DFT-r2SCAN run on CoNi5Pt2 in C2/m, No. 12 finished: magnetic moment per atom = 0.83 Bohr magnetons per atom